Calculated properties

With optB88-vdW//rev-vdW-DF2, we obtain for the elementary step Si3H8* → SiH3SiHSiH3* + H* on δ-phase Ni2Si(100) in the b < a < c axis setting (Ni termination) with Si pre-adsorbed at 13.4 per nm² (1.05 nm² of surface per periodic cell) (remark: not checked against measurements; the surface itself rearranges) a reaction energy at infinite separation of the adsorbed species of -1.30 eV.
Calculations on the band of the Rh-O stretch of O bonded to Mo and Rh (one mode per cell) at the reacting site after the step MoO2Cl* → MoO2* + Cl* (earlier: MoO2Cl2 dissociates at its bond to Cl) on pristine Rh(111) (cell covering 1.0 square nanometres) with rev-vdW-DF2 (remark: such values missed their lab check in r2SCAN+rVV10; the product may have lower forms) yield a vibrational frequency in the harmonic approximation of 337 cm-1.
Calculations on c-[CCH2CH2CCHCH2CHCH]* + O* → c-[CCCH2CH2CCHCH2CH]* + OH* on Ir(100) with rev-vdW-DF2 yield a transition-state C–H bond length for the bond being broken of 1.33 Å, a hydrogen-oxygen distance in the activated complex (bond being formed) of 1.24 Å, an abs(ν_imag) at the TS, rigid slab of 1160 cm-1, a q_ads(TS), net Bader charge of -0.76 e and a ZPE correction to E_a,fwd of -0.08 eV.
With HSE06 (relaxed in HSE06), we obtain for an interstitial O2 molecule in a-GaZnO with Ga:Zn = 5:1 (adjacent to a void, where the charge 0 state is a triplet O2 molecule with no metal bound to either O) (remark: a learned potential made the glass; not checked against measurements, and a related check on crystals missed; one site in one model) an effective correlation energy U of 0.35 eV.
Calculations on an O atom (neighbours In at 2.11 Å (which has 4 O), In at 2.16 Å (5 O), In at 2.30 Å (5 O), In at 2.42 Å (6 O)) in a-InGaZnO (In:Ga:Zn = 10:1:1) (sample 6, generated by quenching, no defect introduced, smeared by 1 eV, energy axis anchored to the peak position measured for ZnO) with LAK with a full core hole on r2SCAN geometries (remark: not checked against measurements; a learned potential made the glass) yield an O K-edge XAS peak cross-section (1st of 3 peaks) of 1.00 Mb, an O K-edge XANES peak height (absolute cross section, 2nd of 3 peaks) of 0.50 Mb and an O K-edge NEXAFS cross section at the 3rd of 3 maxima of 0.76 Mb.
With DFT-HSE06, we obtain for the carbon interstitial (C_i) in the vicinity of the SiO2–4H-SiC(11-20) interface (4H-SiC side of interface 2, 0.7 Å deep, C_1Si_3 in the +2 state, C_1Si_3 in the -2 state) (remark: one site in one model; includes a wider rearrangement of the stack; the defect moves or rebonds away from this site; its depth differs with its charge; this method missed its lab check; includes rebonding) a Franck–Condon level for +1 → 0 above the valence band top of 4H-SiC of 2.04 eV, a reorganization energy in the final charge state, q = +1 → 0 of 0.97 eV and a ΔQ = (Σ m_i ΔR_i²)^½ between charge states +1 and 0 of 22.6 amu^½ Å.
With PBEsol on HSE06 geometries, we obtain for Li on Mg's site next to Na on Mg's site in MgO (space group Fm-3m) (charge 0, spin 1, about C2v symmetry, nucleus: O with 6 Mg at 2.10 to 2.17 Å, 2.73 Å from the atom with the most spin, mean of 2 alike) (remark: HSE06, which gave the structure, may spread the hole too far) an isotropic ¹⁷O hyperfine constant A_iso of -3.15 MHz, a ¹⁷O anisotropic hfi parameter (A∥ − a)/2 of -7.99 MHz, a ¹⁷O C_Q of -1.58 MHz and a Voronoi atomic spin population ρ of 0.105 electrons.
With rev-vdW-DF2, we obtain for Co(CO)4* → Co(CO)3* + CO* on the Al/Co-terminated CoAl(110) surface with 14.3 preadsorbed Al atoms/nm² (0.91 nm² of surface per periodic cell) (remark: this method missed its lab check on clean surfaces' barriers; the surface itself rearranges; no saddle was found on the path) a peak energy of the proposed reaction pathway with respect to the adsorbed reactant of 0.37 eV and a peak energy of the proposed reaction pathway with respect to the gaseous reactant of -2.13 eV.